{"formula": "CdIn4P4Se", "sg": "R3m", "xc": "MACE-MPA-0 (machine-learned potential)", "volume [Å³ per atom]": 27.2}
{"formula": "LaSnSbO6", "sg": "P312", "xc": "DD-r²SCANH", "computed smallest direct gap [eV]": 6.473}
{"formula": "Mn2Fe3", "sg": "Fmmm", "case": "at 3 GPa", "xc": "MEAM (force field)", "remark": "without LO-TO splitting", "highest zone-center phonon frequency [cm⁻¹]": 275}
{"formula": "Cs4 I5 Tl1", "sg": "I4", "xc": "PBEsol", "formation energy [eV per atom]": -1.50}
{"formula": "As6 Mg4 Ta1 V1", "sg": "Cm", "xc": "r²SCAN", "mean electron effective mass [electron masses]": 0.81}
{"formula": "NbIrPb", "sg": "F-43m", "xc": "TASK", "computed band gap [eV]": 1.13}
{"formula": "In2 N1 P1", "sg": "P3m1", "case": "(0001) plane strained biaxially by -0.75%", "xc": "r²SCAN", "lowest optical phonon at the zone centre (negative if imaginary) [cm⁻¹]": 41.82}
{"formula": "2H-WSe2", "case": "strained +1.5% in shear between [11-20] and [0001]", "xc": "PET-OMat-S+D3(BJ) (machine-learned potential)", "energy relative to the unstrained cell [meV/atom]": 0.234, "shear stress [GPa]": 0.244}
{"formula": "Br1 Cl5 Ga1 Ge1 Rb1", "sg": "P1", "xc": "PBEsol", "elastic Debye temperature [K]": 144.9}
{"formula": "AgMn2InTe4", "sg": "I-42m", "case": "-1.5% biaxial strain in the (001) plane", "xc": "DD-RSH-CAM", "net magnetic moment [μB per atom]": 0.00}
{"formula": "ordered Ga0.2Al0.8N", "sg": "Immm", "case": "under 6 GPa", "xc": "r²SCAN", "lattice constant a [Å]": 2.860, "lattice constant b [Å]": 4.046, "lattice constant c [Å]": 14.32, "density [g/cm³]": 4.965, "mean distance to the nearest neighbour [Å]": 2.006, "shortest distance from Ga to its first shell of neighbours [Å]": 2.023}
{"formula": "Ta1 Ti2 W5", "sg": "I4/mmm", "xc": "r²SCAN", "resistivity at 300 K [μΩ cm]": 12.8}
{"formula": "Ag1 Nb1 Zn2", "sg": "P4/mmm", "xc": "LDA", "density of states within about 0.2 eV of the Fermi level [states/eV per atom]": 0.372, "mean Fermi velocity [10⁵ m/s]": 6.206}
{"formula": "Cd2 Hg1 Te6 Zn3", "sg": "P3m1", "xc": "r²SCAN", "hole mass (harmonic mean over directions) [m_e]": 0.211}
{"formula": "Ba2 Bi2 O5", "sg": "P21/c", "xc": "HSE06", "remark": "without LO-TO splitting", "highest zone-center phonon frequency [cm⁻¹]": 606}
{"formula": "Pt2 Y3 Zn1", "sg": "P4/mmm", "xc": "r²SCAN+rVV10", "density of states within about 0.2 eV of the Fermi level [states/eV per atom]": 0.540}